Computed values

PBE-D3 predicts that Zr in MFS-type silica with 2 Ge has an energy released on binding CH₃CN of 123 kJ/mol, a mass density (ρ) of 2.03 g/cc and a pore-limiting diameter (PLD) of 4.1 Å.